{"formula": "strontium zirconium titanium oxide (Sr2ZrTiO6)", "sg": "I4/m, tetragonal", "xc": "vdW-DF", "E_form [eV atom⁻¹]": -3.53}